DFT results

* CsPbRbS4Th (P2/m): MACE-MPA-0+D3(BJ) (machine-learned potential) formation energy per atom -1.52 eV/atom
* MnCo2Ge (Fm-3m), -3% biaxial strain in the (001) plane: DFT-r2SCAN DOS within ~0.2 eV of E_F 0.310 states/eV per atom, average v_F 5.400 10⁵ m/s, spin polarisation in the vicinity of the Fermi level 82.38 %, highest spin moment of any atom 3.200 Bohr magnetons, energy relative to the unstrained structure 19.54 meV atom⁻¹, avg. in-plane stress (+ = tension) -9.001 GPa; vs observed: unstrained MnCo2Ge (Fm-3m): ordered moment = 3.61 μB (for Mn, spin moment, neutron scattering)
* Y2Pt2Te (P-6m2): DFT-PBEsol DOS within ~0.2 eV of E_F 1.218 states/eV per atom, direction-averaged Drude plasma frequency 3.035 eV, ω_p (basal plane) 3.102 eV, c-axis Drude plasma frequency 2.897 eV, ρ × λ (directional average) 14.04 10⁻¹⁶ Ω m², basal-plane ρλ 11.81 10⁻¹⁶ Ω m²
* AgF2 (P21/c): AM05 DOS within ~0.2 eV of E_F 0.445 states/eV per atom
* PtS4Se2Te2Zr3 (P1): rev-vdW-DF2 (remark: doubtful: the gap is so narrow that the bands may be inverted) hole effective mass (harmonic mean over directions) 0.436 mₑ
* ferroelectric orthorhombic HfO2, (001)-plane biaxial strain: -3%, cell clamped out of plane: DFT-r2SCAN energy relative to the unstrained structure 38.30 meV atom⁻¹, avg. in-plane stress (+ = tension) -19.78 GPa
* I2Sr2Te (P-3m1): PET-OMAD-S+D3(BJ) (machine-learned potential) (remark: without LO-TO splitting) ω_max(Γ) 158 cm^-1
* Al5As3N2 (R3m), in the unit cell of Al5N2P3: PET-MAD-S 1.6 (machine-learned potential) (remark: without LO-TO splitting) ω_max(Γ) 767 cm^-1
* Hg2S2Se3Zn3 (R3m): PET-OMAD-S (machine-learned potential) (remark: without LO-TO splitting) ω_max(Γ) 311 cm^-1
* LaAlTa2O8 (Imm2): DFT-PBEsol static dielectric constant κ 39.1
* Ba2BiHgSb (P21/m): DFT-HSE06 polycrystalline transverse sound velocity 1.443 km s⁻¹, Debye temperature from elastic constants 140.9 K
* Al3AsSb2 (P3m1): WC calculated minimum vertical band gap 0.372 eV
* HfNb4 (C2/m): DFT-r2SCAN volume per atom 18.8 Å^3/atom
* FrLi3S2 (P-3m1): DFT-HSE06 calculated minimum vertical band gap 3.725 eV
* MoPtRhTa (Pmmm): WC DOS within ~0.2 eV of E_F 0.543 states/eV per atom, average v_F 5.800 10⁵ m/s
* CdGa4O8Zn (R3m): DFT (LDA) m_e* 0.21 mₑ